Crystal, Symmetry, System, Method, Distance from sulfur to the furthest atom in its first coordination sphere [Å], Relative change in the (010) interplanar spacing [%]
orthorhombic Mo2 Re1 S8 Ta1, "Pmm2, no. 25", -1.5% biaxial strain in the (010) plane, r²SCAN+D3(BJ), 2.435, 0.606